Computed values

Within PBEsol on HSE06 geometries, a complex of a calcium-for-aluminum substitution and hydrogen at an interstitial site in alpha-Al2O3 (R-3c) (charge +2, spin 1, about C1 symmetry, nucleus: O with 3 Al at 1.87 to 1.97 Å, 1 O at 2.14 Å and 1 Ca at 2.16 Å, 5.79 Å from the atom with the most spin) is found to have an isotropic ¹⁷O hyperfine coupling a of -21.3 MHz, an axial ¹⁷O hyperfine coupling b (A∥ = a + 2b) of -30.4 MHz, a quadrupole coupling eQVzz/h of ¹⁷O of -5.12 MHz and a net spin on the atom (in its Voronoi cell) of 0.379 electrons.

Within r2SCAN+rVV10 on rescaled rev-vdW-DF2 geometries, atomic O on the Mo/Si-terminated tetragonal MoSi2(110) surface (O coverage 1.9 atoms/nm², lowest-energy site) (remark: the same calculation in rev-vdW-DF2 missed its lab check on pure metals) is found to have an adsorption energy (O taken from gaseous H2O minus H2, negative if exothermic) of -1.04 eV.